Calculated properties

According to MACE-MPA-0 (machine-learned potential), a (100)-oriented GdRuSi surface in P4/nmm (4.2 Å film) has a surface energy of 1.4 J/m².
At the r²SCAN level, YPt<sub>2</sub>Ni<sub>3</sub> in P6/mmm shows a volume of 15 Å³ per atom.